{"formula": "Ti2FeIr2CuGa2", "sg": "P-4m2", "xc": "MACE-MPA-0 (machine-learned potential)", "isotropic shear modulus μ (Hill approximation) [GPa]": 59.51, "E_VRH [GPa]": 161.2, "elastic stiffness c11 [GPa]": 298.2, "elastic stiffness c12 [GPa]": 93.27, "elastic stiffness c13 [GPa]": 167.5, "elastic stiffness c33 [GPa]": 212.4}
{"formula": "MgYPdCu", "sg": "F-43m, #216", "xc": "SevenNet-l3i5 (machine-learned potential)", "isotropic shear modulus μ (Hill approximation) [GPa]": 16.06, "E_VRH [GPa]": 45.05, "elastic stiffness c11 [GPa]": 98.87, "elastic stiffness c12 [GPa]": 66.29, "elastic stiffness c44 [GPa]": 15.90, "Poisson's ratio from the Hill-averaged bulk and shear moduli": 0.403}
{"formula": "TaGa2Al", "sg": "I-4m2, #119", "xc": "SevenNet-l3i5 (machine-learned potential)", "isotropic shear modulus μ (Hill approximation) [GPa]": 34.86, "E_VRH [GPa]": 95.81, "elastic stiffness c11 [GPa]": 172.3, "elastic stiffness c12 [GPa]": 155.3, "elastic stiffness c13 [GPa]": 74.59, "elastic stiffness c33 [GPa]": 196.1}
{"formula": "HfNi3", "sg": "Pm-3m, #221", "xc": "PET-OMat-S (machine-learned potential)", "isotropic shear modulus μ (Hill approximation) [GPa]": 82.07, "E_VRH [GPa]": 213.2, "elastic stiffness c11 [GPa]": 261.7, "elastic stiffness c12 [GPa]": 134.3, "elastic stiffness c44 [GPa]": 97.24, "Poisson's ratio from the Hill-averaged bulk and shear moduli": 0.299}
{"formula": "ilmenite-type CaPbO3", "sg": "R-3", "xc": "LDA", "isotropic shear modulus μ (Hill approximation) [GPa]": 52.64, "E_VRH [GPa]": 138.2, "elastic stiffness c11 [GPa]": 223.3, "elastic stiffness c12 [GPa]": 115.8, "elastic stiffness c13 [GPa]": 76.17}
{"formula": "GaAlBSb3", "sg": "C222_1, #20", "xc": "PET-MAD-S 1.6 (machine-learned potential)", "isotropic shear modulus μ (Hill approximation) [GPa]": 43.04, "E_VRH [GPa]": 105.5, "Poisson's ratio from the Hill-averaged bulk and shear moduli": 0.225, "estimated Vickers hardness (empirical correlation) [GPa]": 6.500, "isotropic aggregate V_P [km s⁻¹]": 4.808, "aggregate shear-wave velocity V_S [km s⁻¹]": 2.863}
{"formula": "Cd6S4TeSe", "sg": "Cm, #8", "xc": "Stillinger-Weber (force field)", "isotropic shear modulus μ (Hill approximation) [GPa]": 34.90, "E_VRH [GPa]": 86.78, "highest Gamma-point phonon wavenumber of the calculated cell [cm-1]": 373.8, "excess enthalpy over a mechanical mixture of Cmc21 Cd3S2Se and Cmc21 Cd3S2Te [meV/atom]": 3.194, "Poisson's ratio from the Hill-averaged bulk and shear moduli": 0.243, "isotropic aggregate V_P [km s⁻¹]": 4.431}
{"formula": "In4SiO8", "sg": "C2/m, #12", "xc": "MACE-MPA-0 (machine-learned potential)", "isotropic shear modulus μ (Hill approximation) [GPa]": 39.74, "E_VRH [GPa]": 104.8, "Poisson's ratio from the Hill-averaged bulk and shear moduli": 0.319, "isotropic aggregate V_P [km s⁻¹]": 5.095, "aggregate shear-wave velocity V_S [km s⁻¹]": 2.627, "Debye temperature (elastic) [K]": 366.4}
{"formula": "In4BPSb4", "sg": "R3m, #160", "xc": "PET-OMAD-S (machine-learned potential)", "isotropic shear modulus μ (Hill approximation) [GPa]": 20.88, "E_VRH [GPa]": 54.96, "elastic stiffness c11 [GPa]": 74.12, "elastic stiffness c12 [GPa]": 32.52, "elastic stiffness c13 [GPa]": 33.63, "elastic stiffness c33 [GPa]": 106.2}
{"formula": "BeZnCd2Se4", "sg": "P-42m, #111", "xc": "PET-OMAD-S+D3(BJ) (machine-learned potential)", "isotropic shear modulus μ (Hill approximation) [GPa]": 23.03, "E_VRH [GPa]": 61.67, "highest Gamma-point phonon wavenumber of the calculated cell [cm-1]": 465.1, "Poisson's ratio from the Hill-averaged bulk and shear moduli": 0.339, "isotropic aggregate V_P [km s⁻¹]": 4.103, "aggregate shear-wave velocity V_S [km s⁻¹]": 2.025}
{"formula": "Ti4GaSnN2", "sg": "P-6m2", "xc": "MACE-MPA-0 (machine-learned potential)", "isotropic shear modulus μ (Hill approximation) [GPa]": 94.83, "E_VRH [GPa]": 233.2, "elastic stiffness c11 [GPa]": 267.9, "elastic stiffness c12 [GPa]": 76.68, "elastic stiffness c13 [GPa]": 85.61, "elastic stiffness c33 [GPa]": 260.2}
{"formula": "Hg6Se4TeS", "sg": "Cm, #8", "xc": "PBEsol", "isotropic shear modulus μ (Hill approximation) [GPa]": 14.09, "E_VRH [GPa]": 38.66, "highest Gamma-point phonon wavenumber of the calculated cell [cm-1]": 243.3, "excess enthalpy over a mechanical mixture of P3m1 Hg3Se2Te and P3m1 Hg3Se2S [meV/atom]": 0.564, "Poisson's ratio from the Hill-averaged bulk and shear moduli": 0.372, "isotropic aggregate V_P [km s⁻¹]": 2.940}
{"formula": "In3AlAs2Sb2", "sg": "P3m1, #156", "xc": "LDA", "isotropic shear modulus μ (Hill approximation) [GPa]": 24.46, "E_VRH [GPa]": 63.70, "elastic stiffness c11 [GPa]": 86.74, "elastic stiffness c12 [GPa]": 40.10, "elastic stiffness c13 [GPa]": 30.07, "elastic stiffness c33 [GPa]": 109.6}
{"formula": "Ba2SrMg", "sg": "F-43m, #216", "xc": "MACE-MPA-0 (machine-learned potential)", "isotropic shear modulus μ (Hill approximation) [GPa]": 3.20, "E_VRH [GPa]": 8.70, "elastic stiffness c11 [GPa]": 11.55, "elastic stiffness c12 [GPa]": 9.98, "elastic stiffness c44 [GPa]": 7.32, "Poisson's ratio from the Hill-averaged bulk and shear moduli": 0.362}
{"formula": "HfScPdAu3", "sg": "Imm2, #44", "xc": "PET-OMat-S (machine-learned potential)", "isotropic shear modulus μ (Hill approximation) [GPa]": 53.87, "E_VRH [GPa]": 142.8, "highest Gamma-point phonon wavenumber of the calculated cell [cm-1]": 225.4, "excess enthalpy over a mechanical mixture of P4mm Sc2PdAu3 and P4mm Hf2PdAu3 [meV/atom]": -17.83, "Poisson's ratio from the Hill-averaged bulk and shear moduli": 0.326, "isotropic aggregate V_P [km s⁻¹]": 3.861}
{"formula": "BaCdOS", "sg": "P6_3mc, #186", "xc": "PET-OMAD-S+D3(BJ) (machine-learned potential)", "isotropic shear modulus μ (Hill approximation) [GPa]": 21.98, "E_VRH [GPa]": 58.68, "elastic stiffness c11 [GPa]": 97.48, "elastic stiffness c12 [GPa]": 55.62, "elastic stiffness c13 [GPa]": 43.78, "elastic stiffness c33 [GPa]": 67.29}
{"formula": "Sn3As2P", "sg": "C2/m, #12", "xc": "rVV10", "isotropic shear modulus μ (Hill approximation) [GPa]": 19.79, "E_VRH [GPa]": 49.56, "highest Gamma-point phonon wavenumber of the calculated cell [cm-1]": 272.6, "excess enthalpy over a mechanical mixture of C2/m SnP and C2/m SnAs [meV/atom]": 3.409, "Poisson's ratio from the Hill-averaged bulk and shear moduli": 0.252}
{"formula": "Na2In2SeTe3", "sg": "C2, #5", "xc": "PET-OMat-S (machine-learned potential)", "isotropic shear modulus μ (Hill approximation) [GPa]": 7.07, "E_VRH [GPa]": 19.10, "Poisson's ratio from the Hill-averaged bulk and shear moduli": 0.351, "isotropic aggregate V_P [km s⁻¹]": 2.747, "aggregate shear-wave velocity V_S [km s⁻¹]": 1.317, "Debye temperature (elastic) [K]": 131.7}
{"formula": "CsRb4ICl4", "sg": "Imm2, #44", "xc": "PET-OMAD-S (machine-learned potential)", "isotropic shear modulus μ (Hill approximation) [GPa]": 6.75, "E_VRH [GPa]": 17.43, "highest Gamma-point phonon wavenumber of the calculated cell [cm-1]": 143.8, "excess enthalpy over a mechanical mixture of Immm CsRb4I5 and Immm CsRb4Cl5 [meV/atom]": 14.40, "Poisson's ratio from the Hill-averaged bulk and shear moduli": 0.291, "isotropic aggregate V_P [km s⁻¹]": 2.687}
{"formula": "Pb2LaTaO6", "sg": "R-3, #148", "xc": "SevenNet-0 (machine-learned potential)", "isotropic shear modulus μ (Hill approximation) [GPa]": 29.25, "E_VRH [GPa]": 79.14, "elastic stiffness c11 [GPa]": 134.8, "elastic stiffness c12 [GPa]": 90.77, "elastic stiffness c13 [GPa]": 56.57, "elastic stiffness c33 [GPa]": 134.4}
{"formula": "Cs4AuBr3", "sg": "Cmmm, #65", "xc": "PET-OMat-S (machine-learned potential)", "isotropic shear modulus μ (Hill approximation) [GPa]": 4.92, "E_VRH [GPa]": 12.68, "Poisson's ratio from the Hill-averaged bulk and shear moduli": 0.288, "isotropic aggregate V_P [km s⁻¹]": 2.043, "aggregate shear-wave velocity V_S [km s⁻¹]": 1.115, "Debye temperature (elastic) [K]": 100.0}
{"formula": "SrMgCu2Ga2", "sg": "P-3m1, #164", "xc": "PET-OMAD-S (machine-learned potential)", "isotropic shear modulus μ (Hill approximation) [GPa]": 34.53, "E_VRH [GPa]": 85.97, "elastic stiffness c11 [GPa]": 126.4, "elastic stiffness c12 [GPa]": 43.80, "elastic stiffness c13 [GPa]": 22.94, "elastic stiffness c33 [GPa]": 87.64}
{"formula": "Ti4STe7", "sg": "P3m1, #156", "xc": "r²SCAN+rVV10", "isotropic shear modulus μ (Hill approximation) [GPa]": 17.31, "E_VRH [GPa]": 44.21, "elastic stiffness c11 [GPa]": 96.37, "elastic stiffness c12 [GPa]": 31.21, "elastic stiffness c13 [GPa]": 15.30, "elastic stiffness c33 [GPa]": 31.66}
{"formula": "Ta2CoAl3", "sg": "R-3m, #166", "xc": "SevenNet-l3i5 (machine-learned potential)", "isotropic shear modulus μ (Hill approximation) [GPa]": 76.60, "E_VRH [GPa]": 199.7, "elastic stiffness c11 [GPa]": 257.4, "elastic stiffness c12 [GPa]": 117.7, "elastic stiffness c13 [GPa]": 113.2, "elastic stiffness c33 [GPa]": 326.0}